Calculated properties

compound & case & method & remark & shortest bond length N-Ti [Å] & longest bond length N-Ti [Å] & bond length N-Si (to the adsorbate) [Å] \\
\hline
clean TiN(100) surface & surface N atom (bonded to 5 Ti, and to Si of the adsorbate; 0.2 Å above the adsorbate-free surface's top heavy atom) beside reacted SiMe3Cl (split into C3H9Si (on N and Ti) and Cl (on Ti)), areal coverage of 0.86 per square nanometer & r2SCAN+rVV10 & other products may be lower & 2.24 & 2.38 & 1.76 \\